short-circuited Pt(001)/BaTiO3(001)/Pt(001) capacitor with a tetragonal P4mm film, 17 cation planes thick, ending in TiO2, at -2% biaxial strain, fcc Pt strained to fit the film, abrupt single-domain model, at the interface that the polarization points toward by r2SCAN+rVV10 (remark: not checked against measurements) → areal density of contacts from the film's O to the electrode's Pt 13.2 per nm², shortest length of contacts from the film's O to the electrode's Pt 2.20 Å, mean length of contacts from the film's O to the electrode's Pt 2.20 Å, areal density of contacts from the film's Ti to the electrode's Pt 26.5 per nm², shortest length of contacts from the film's Ti to the electrode's Pt 2.79 Å, mean length of contacts from the film's Ti to the electrode's Pt 2.79 Å